Computed values

| Compound | Space group | System | Functional | Remark | Result | measured |
|---|---|---|---|---|---|---|
| lithium niobate-type magnesium titanate | - | - | r2SCAN | doubtful | m_e* 1.87 m_0 | - |
| GeSi9 | Imm2 | - | HLE16 | - | calculated E_g 1.39 eV | - |
| CuBC₄N₄ (copper(I) tetracyanoborate) | P4̄3m | (001)-plane biaxial strain: -2.4% | r2SCAN | - | softest optical mode frequency at q = 0 (negative if unstable) 77.71 1/cm; ε_∞ (isotropic average) 3.141; orientationally averaged refractive index in the long-wavelength limit 1.772; Δn (n_e − n_o) 0.048 | - |
| Cu3 O4 Sr1 | Cmmm | - | MACE-MPA-0 (machine-learned potential) | without LO-TO splitting | highest optical phonon frequency at Γ 510 1/cm | - |
| Al1 As3 Ga2 In1 Sb1 | Cm | +2% (100) biaxial strain, out-of-plane dimension fixed | evGW0@r2SCAN | - | calculated direct gap E_g,dir 0.746 eV | - |
| CsRbCd2P2 | P-3m1 | - | PBEsol | - | Debye temperature Θ_D from the average sound velocity 223.1 K | - |
| As4 Hg1 In4 Se1 | R3m | keeping the HgIn₄As₄S lattice | SevenNet-l3i5+D3(BJ) (machine-learned potential) | without LO-TO splitting | highest optical phonon frequency at Γ 220 1/cm | - |
| As4 Cd1 Ge2 Zn1 | I4̄ | - | r2SCAN | - | volume 23.9 A^3/atom | - |
| As2 B4 Ga1 P2 Sb1 | P1 | - | r2SCAN | - | ε_∞ (isotropic average) 10.43; orientationally averaged refractive index in the long-wavelength limit 3.230 | - |
| VTi2SiC4 | P3m1 | - | r2SCAN+rVV10 | - | D(E) averaged from about 0.2 eV below to about 0.2 eV above E_F 0.316 states/eV per atom | - |
| MnNiF6 | R-3 | - | PBEsol+DMFT | - | maximum dynamically screened moment of a d shell in the paramagnetic state 2.957 μB; largest instantaneous d-electron local moment 3.081 μB | - |
| C6 V5 Zr1 | P4/mmm | keeping the ZrTi₅C₆ lattice | r2SCAN | - | D(E) averaged from about 0.4 eV below to about 0.4 eV above E_F 0.647 states/eV per atom | - |
| IrPtAl2 | Cmme | - | r2SCAN+SOC | - | D(E) averaged from about 0.4 eV below to about 0.4 eV above E_F 0.406 states/eV per atom | - |
| InCdBiCl6 | P312 | - | r2SCAN | without LO-TO splitting | highest optical phonon frequency at Γ 246 1/cm | - |
| ilmenite-type sodium niobate | R3̄ | (0001)-plane biaxial strain: +1% | HSE06 | - | calculated E_g 5.59 eV | unstrained NaNbO3 (Pbcm): band gap 3.4 eV (photoconductivity) |
| SrGa3Al | I4mm | - | PET-OMAD-S (machine-learned potential) | - | elastic stiffness c11 62.21 GPa; elastic stiffness c12 49.48 GPa; elastic stiffness c13 38.06 GPa; elastic stiffness c33 100.8 GPa; elastic stiffness c44 -20.24 GPa | - |
| Au4 Ti1 | I4/m | - | PET-OMAD-S (machine-learned potential) | - | volume 16.5 A^3/atom | - |
| B1 In1 Ti3 | Pm3̄m | - | HSE06 | without LO-TO splitting | highest optical phonon frequency at Γ 700 1/cm | - |
| Al1 Li2 Lu1 O4 | I4̄2m | - | HSE03 | - | calculated E_g 6.26 eV | - |
| chalcopyrite copper indium diselenide | I4̄2d | uniaxial strain ε = +1.6% along [110] | PET-MAD-S 1.6 (machine-learned potential) | - | isotropic average of the lattice thermal conductivity tensor at room temperature 5.901 W/m·K; lattice thermal conductivity perpendicular to the c axis at room temperature 5.811 W/m·K; κ_ph ∥ c at room temperature 6.081 W/m·K; average lattice thermal conductivity of the isotopically pure crystal at room temperature 5.932 W/m·K | unstrained CuInSe2 (chalcopyrite, I-42d): thermal conductivity 0.086 W/(cm K), thermal conductivity 3.7 W/(m K) (300 K) |
| Si2 Ta1 Ti1 | P2/m | - | PBEsol | without LO-TO splitting | highest optical phonon frequency at Γ 382 1/cm | - |
| Al1 Pd1 Pt2 | P4/mbm | - | mBEEF | - | volume 14.3 A^3/atom | - |
| Ag1 Au4 Ba2 Cd2 Zn1 | C222 | - | HSE06 | - | v_t (polycrystal) 1.112 km/s; Debye temperature Θ_D from the average sound velocity 127.7 K | - |
| Au2 Mg1 O2 Se2 Sr2 | I4/mmm | - | MACE-MPA-0+D3(BJ) (machine-learned potential) | - | bulk elastic modulus 84 GPa | - |
| Al4 As3 In1 Sb2 | Imm2 | - | PET-OMAD-S (machine-learned potential) | without LO-TO splitting | highest optical phonon frequency at Γ 350 1/cm | - |
| As1 Ge1 Na1 | P6₃mc | - | WC | - | calculated E_g 0.26 eV | - |
| V4InSiC2 | P-6m2 | - | HSE03 | - | volume 12.0 A^3/atom | - |
| As1 Ca1 Cd1 H1 | P6₃mc | uniaxial strain ε = +1% along [112̄0] | r2SCAN | - | volume 20.3 A^3/atom | - |
| thortveitite-type indium disilicate | - | +2% [001] uniaxial strain, lateral dimensions fixed | PET-MAD-S 1.6 (machine-learned potential) | - | softest optical mode frequency at q = 0 (negative if unstable) 106.5 1/cm | - |
| ZrVIr | Imma | - | PET-OMat-S (machine-learned potential) | without LO-TO splitting | highest optical phonon frequency at Γ 308 1/cm | - |
| Ag1 Ga1 Ni2 | P4/mmm | keeping the PdNi₂Ga lattice | PBEsol | - | softest optical mode frequency at q = 0 (negative if unstable) 103.3 1/cm | - |
| AgAlTe₂ (silver aluminum telluride) | I4̄2d | (110)-plane biaxial strain: +0.8% | HSE06 | - | calculated E_g 2.02 eV | unstrained AgAlTe2 (chalcopyrite, I-42d): band gap 2.27 eV (300 K) |